DFT results

Compound; Case; Method; Remark; C_Q(⁷¹Ga) [MHz]; ηQ
amorphous InGaZnO4 (cooled at 270 K/ps); "Ga atom (bonded to 4 O; to 5 O without the defect; 3.66 Å from the defect) at an O vacancy (charge +2; the missing O was bonded to 1 In and 2 Zn; nearest metals Zn at 1.9 Å, Zn at 2.3 Å, In at 2.4 Å, Zn at 3.3 Å and In at 3.3 Å)"; DFT-r2SCAN; "such values missed their lab check; a learned potential made the glass"; 27.8; 0.20